DFT-r2SCAN predicts that Y3Zn4Si4 in Immm has an absorption of a small sphere in water (400 to 700 nm) of 13 μm²/μm³ and an absorption of a small sphere in water (700 to 1350 nm) of 4.2 μm²/μm³.
DFT-r2SCAN predicts that Zr6Ru5Zn in Immm, #71 has an absorption of a small sphere in water (400 to 700 nm) of 11 μm²/μm³ and an absorption of a small sphere in water (700 to 1350 nm) of 4.6 μm²/μm³.
DFT-r2SCAN predicts that PtAs in P-3m1, #164 has an absorption of a small sphere in water (400 to 700 nm) of 15 μm²/μm³ and an absorption of a small sphere in water (700 to 1350 nm) of 5.7 μm²/μm³.
DFT-r2SCAN predicts that Co5Zn in P-62m has an absorption of a small sphere in water (400 to 700 nm) of 13 μm²/μm³ and an absorption of a small sphere in water (700 to 1350 nm) of 3.8 μm²/μm³.
DFT-r2SCAN gives La6RuIr2Au in R3 an absorption of a small sphere in water (400 to 700 nm) of 15 μm²/μm³ and an absorption of a small sphere in water (700 to 1350 nm) of 6.1 μm²/μm³.
DFT-r2SCAN gives Y8P3OSe4 in R-3m, #166 an absorption of a small sphere in water (400 to 700 nm) of 20 μm²/μm³ and an absorption of a small sphere in water (700 to 1350 nm) of 16 μm²/μm³.
DFT-r2SCAN gives Sr2Rh4Ga3Sn in P-4m2, #115 an absorption of a small sphere in water (400 to 700 nm) of 24 μm²/μm³ and an absorption of a small sphere in water (700 to 1350 nm) of 5.4 μm²/μm³.
DFT-r2SCAN predicts that Pd6CuSb2 in C2/m, #12 has an absorption of a small sphere in water (400 to 700 nm) of 23 μm²/μm³ and an absorption of a small sphere in water (700 to 1350 nm) of 5.5 μm²/μm³.
DFT-r2SCAN gives CeNiAl in P-62m, #189 an absorption of a small sphere in water (400 to 700 nm) of 12 μm²/μm³ and an absorption of a small sphere in water (700 to 1350 nm) of 4.2 μm²/μm³.
DFT-r2SCAN predicts that NiGaSb in F-43m, #216 has an absorption of a small sphere in water (400 to 700 nm) of 11 μm²/μm³ and an absorption of a small sphere in water (700 to 1350 nm) of 6.3 μm²/μm³.
DFT-r2SCAN gives ScRh2Ge in I4/mmm, #139 an absorption of a small sphere in water (400 to 700 nm) of 13 μm²/μm³ and an absorption of a small sphere in water (700 to 1350 nm) of 4.4 μm²/μm³.
DFT-r2SCAN gives Y2VRu3 in P63/mmc, #194 an absorption of a small sphere in water (400 to 700 nm) of 11 μm²/μm³ and an absorption of a small sphere in water (700 to 1350 nm) of 3.2 μm²/μm³.